Calculated properties

bare amorphous HfO$_2$ plus 2.5 HCl/nm², recoil ejection of Hf from the surface, kick along the outward normal to Hf, 5 Hf-O and 2 Hf-Cl bonds to the surface, 1.56 Å below the highest atom, 1.19 nm² cell at 0 K | r²SCAN (remark: not checked against measurements; a learned potential made the glass) | unrelaxed binding energy of Hf (cost of removal as a neutral atom, all atoms fixed) 23.51 eV
low-cristobalite SiO$_2$(101) with F at 4.9 per nm² and 0.6 per nm² of added HF, recoil ejection of SiF(OH) from the surface, whole SiF(OH) group kicked along the outward surface normal, 2 Si–O bonds to the surface, group's Si atom 1.47 Å below the topmost atom, 1.63 nm² cell, 0 K | r²SCAN (remark: not checked against measurements) | ΔE for removal of neutral SiF(OH) to infinity (all atoms frozen) 10.75 eV
initially bare Al(111), then modified (added Cl: 4.8 per nm²), recoil ejection of AlCl from the surface, kick along the outward normal to the group fragment of 1 Al and 1 Cl as a whole with ligands that it shared with its neighbours, which has 9 Al-Al and 1 Cl-Al bonds to the surface and whose Al lies 5.60 Å below the highest atom, 0.83 nm² cell at 0 K | RPBE on r2SCAN geometries (remark: the same calculation in r2SCAN missed its lab check on differences between elements' cohesive energies) | frozen-atom removal energy (to take neutral fragment of 1 Al and 1 Cl far away with every atom frozen) 4.08 eV
originally bare β-Si$_3$N$_4$(10$\bar{1}$0) where 2 N were replaced by 3 O at 3.0 per nm², recoil ejection of Si from the surface, kick along the outward normal to Si, 2 Si-N and 2 Si-O bonds to the surface, 0.88 Å below the highest atom, 1.32 nm² cell at 0 K | r2SCAN+rVV10 on r2SCAN geometries (remark: not checked against measurements) | unrelaxed binding energy of Si (cost of removal as a neutral atom, all atoms fixed) 17.18 eV